Q: What does DFT (r2SCAN) give for SrRh2Ge2 (space group #139)?
A: The mean Bader effective charge QB of Sr is 1.41 e, the mean Bader effective charge QB of Rh is -0.61 e and the mean Bader effective charge QB of Ge is -0.10 e.

Task: estimate the DFT (r2SCAN) result for Sc2MgFeC (space group #123).
Answer: ε2^inter(0.5 eV) 57, ε2^inter(0.75 eV) 52, ε2^inter(1 eV) 25, ε2^inter(1.25 eV) 15, ε2^inter(1.5 eV) 16 and ε2^inter(2 eV) 16

Experimentally, CdSiP2 (I-42d) has a bulk modulus of 97 GPa (chalcopyrite).
Q: What does DFT (r2SCAN) give for CdSiP2 chalcopyrite?
A: The incompressibility is 83 GPa.

Task: estimate the DFT (r2SCAN) result for LaCu3Al5 (space group Cmcm).
Answer: shortest Cu–Al bond length 2.39 Å and shortest La–Cu bond length 3.32 Å

Task: estimate the r2SCAN+U result for Co2GeO3 (space group #2).
Answer: mean Bader effective charge QB of Co 1.29 e, mean Bader effective charge QB of Ge 1.33 e and mean Bader effective charge QB of O -1.31 e

Q: What does DFT (r2SCAN) give for CrTa3Se6 (space group #182)?
A: The Cr-site μ_spin magnitude (incl. SOC) is 3.19 μB and the net spin magnetisation including spin-orbit coupling is 3.09 μB per formula unit.

Q: What does DFT (r2SCAN) give for La2Ni3Sb4 (space group #115)?
A: The mean Bader effective charge QB of La is 1.53 e, the mean Bader effective charge QB of Ni is -0.36 e and the mean Bader effective charge QB of Sb is -0.50 e.

Q: What does DFT (r2SCAN) give for AgCu3S3 (space group #148)?
A: The unscreened intraband plasma energy is 2.76 eV, the lowest unscreened intraband plasma energy over electric-field directions is 2.15 eV, the lowest plasmon energy is 1.98 eV, the energy width of the transparent range above the plasmon is 0.14 eV, the solar absorptance αs (opaque) is 53 % and the visible light transmission (VLT) through a 10 nm film is 82 %.

Q: What does r2SCAN+rVV10 give for C14H22O8P2S2 (space group #2)?
A: The shortest H–O bond length is 1.02 Å, the shortest C–H bond length is 1.08 Å, the closest C–C contact distance is 1.37 Å, the shortest P–O bond length is 1.50 Å and the shortest O–S bond length is 1.53 Å.

Task: estimate the r2SCAN+U+rVV10 shifted to the HSE06 gap result for Mn2I3Br (space group #156).
Answer: refractive index perpendicular to the c axis at 589 nm 2.23 and refractive index for 589 nm light polarised parallel to the c-axis 2.16

Q: What does r2SCAN+rVV10 give for Cs2SmYS4 (space group P2/m)?
A: The shortest Y–S bond length is 2.77 Å, the shortest Sm–S bond length is 2.81 Å and the shortest Cs–S bond length is 3.45 Å.

Q: What does DFT (r2SCAN) give for BaAg2SnF8 (space group P2/m)?
A: The incompressibility is 42 GPa.

Task: estimate the r2SCAN+rVV10 result for Cs3HoSc2Te6 (space group #12).
Answer: electron effective mass for density of states calculations 1.5 m_e, effective DOS Nc (T = 300 K) 4.4e+19 per cm³, energy offset of the second conduction band from the first 0.17 eV, mh* 0.48 m_e, density of states effective mass of holes 0.99 m_e and effective density of states in the valence band at 300 K 2.5e+19 per cm³

Task: estimate the r2SCAN+rVV10 result for N3S3F3 (space group #148).
Answer: energy separation between the two highest valence bands 0.00 eV

Task: estimate the r2SCAN+rVV10 shifted to the HSE06 gap result for Cd3SnBr8 (space group R-3m).
Answer: optical absorption edge at 1 μm⁻¹ (direct transitions only) 3.77 eV, calculated onset–gap separation (E_onset − E_gap) 1.10 eV, optical absorption edge at 10 μm⁻¹ (direct transitions only) 4.09 eV, direct absorption coefficient at 589 nm 0.00 per μm and ideal PCE at 0.5 μm absorber thickness (direct transitions only) 0.2 %

Q: What does r2SCAN+rVV10 give for NaBaPS4 (space group #11)?
A: The hydrostatic pressure coefficient of the energy gap is -102 meV/GPa, the calculated V(dE_g/dV) is 1.79 eV, the calculated volume deformation potential of the minimum direct band gap is 1.92 eV and the K is 17.6 GPa.